DFT results

GGA-PBEsol predicts that ordered Si$_{0.5}$Ge$_{0.5}$ in P6$_{3}$/mmc has a formation enthalpy of 0.28 eV atom⁻¹.

MACE-MPA-0 (machine-learned potential) gives LiMg2AlO4 in I-42m a formation enthalpy of -2.80 eV atom⁻¹.

HISS predicts that B20 ruthenium monosilicide (+1.5% uniaxial strain along [001]) has an atomic volume of 12.7 Å^3/atom.

HSE12s predicts that Si$_{3}$Ge$_{2}$Sn in I-4m2 (at 3 GPa) has a calculated direct gap E$_{g}$,dir of 0.675 eV.

HISS gives La2AlTe in P4/mmm (on the lattice of La2GaTe) an electronic density of states near the Fermi level (within about 0.2 eV) of 0.669 states/eV per atom and an avg. Fermi velocity v$_{F}$ of 3.487 10⁵ m/s.

GGA-PBEsol gives W4GaGeC2 in P-6m2 an atomic volume of 13.1 Å^3/atom.

SevenNet-0 (machine-learned potential) gives ordered Cd$_{0.25}$Zn$_{0.75}$Te in P-4m2 (-1.6% biaxial strain in the (001) plane) an atomic volume of 30.8 Å^3/atom.

HISS predicts that Pd5AgSi in P4/mmm (remark: without LO-TO splitting) has a highest Γ-point phonon frequency of 353 1/cm.

PET-OMAD-S (machine-learned potential) gives La3YLu2Sb3Bi3 in Cm a formation enthalpy of -0.93 eV atom⁻¹.

HISS+SOC predicts that BaCaNi2Si2 in P4mm has an electronic density of states near the Fermi level (within about 0.4 eV) of 0.491 states/eV per atom.

r²SCAN predicts that Cu$_{2}$CdTiSTe$_{3}$ in Cm has an atomic volume of 26.4 Å^3/atom.

LDA gives Ag$_{2}$SiSTe$_{2}$ in Cmc2$_{1}$ an atomic volume of 25.4 Å^3/atom.

GGA-PBEsol predicts that LaLuY2O6 in Pm (remark: doubtful) has a hole effective mass (harmonic mean over directions) of 1.092 m_e.

LDA predicts that CrTiCN in R3m (at 7.5 GPa) has a calculated energy band gap of 0.00 eV.

LDA gives Pb$_{4}$HgS$_{5}$ in R-3m (remark: doubtful) a CBM effective mass of 0.16 m_e.

r²SCAN predicts that ordered Mg$_{0.6}$Hg$_{0.4}$Se in I-4m2 has a CBM effective mass of 0.15 m_e.

revTPSS predicts that V$_{5}$WN$_{6}$ in P-62m has a calculated energy band gap of 0.00 eV.

r²SCAN+D4 gives Li$_{2}$TlSbO$_{4}$ in I-42m (remark: without LO-TO splitting) a highest Γ-point phonon frequency of 706 1/cm.

HSE06 gives ordered In$_{0.2}$Ga$_{0.8}$Sb in R3m (+2.4% biaxial strain in the (0001) plane) a calculated energy band gap of 0.21 eV.

MACE-MPA-0 (machine-learned potential) gives VIrGa in I4mm a bulk elastic modulus of 181 GPa.

r²SCAN gives Ca$_{4}$Si$_{2}$Se$_{7}$S in Pm an atomic volume of 25.6 Å^3/atom.

PBEsol+D3(BJ) gives HgCd$_{4}$SeTe$_{4}$ in R3m (remark: doubtful: it includes the strain energy of another functional's geometry) a formation enthalpy of -0.24 eV atom⁻¹.

HSE06 predicts that PtAg2Zn3 in P4/mmm has a min. optical phonon freq. at Γ (imag. as negative) of 51.92 1/cm.

optB88-vdW gives K$_{2}$SnSTe$_{2}$ in P3m1 a calculated energy band gap of 0.00 eV.